Calculated properties

PBEsol predicts that Si: the Si(001) surface with 1 Cl, 1 Ge and 3 H added, structure c76851 has an energy from the start of -0.66 eV.